Calculated properties

Within RPBE on rescaled r²SCAN geometries, an isolated [111] nanowire with a diameter of 1.52 nm, made of cubic Ir in No. 225 (85 atoms per unit cell) (remark: not checked against measurements) is found to have an energy ΔE above the bulk crystalline phase (T = 0 K) of 0.639 eV atom⁻¹ and a (E − E_bulk)/A at 0 K (A the nominal surface area) of 2.68 J/m².